Simulation summary

| Compound | Case | Method | Distance between the Al-Al neighbours that the load stretches most (at 0% strain) [Å] | Largest void radius at 0% strain (measured to the nearest nucleus) [angstrom] | Largest void radius at 18% strain (measured to the nearest nucleus) [angstrom] | Largest lateral slip between neighbouring atoms (at 18% strain) [Å] |
|---|---|---|---|---|---|---|
| Bi substituting for Al at the Σ7 (321)[-111] symmetric tilt grain boundary in fcc Al | one Bi atom per 0.30 nm² of GB area, tension normal to the GB at 0 K, lateral lattice parameters fixed, 52-site bicrystal, minimum width 4.9 Å, GB spacing 14 Å, strain relative to the length of the clean bicrystal | DFT (r2SCAN) | 3.27 | 2.2 | 2.9 | 2.8 |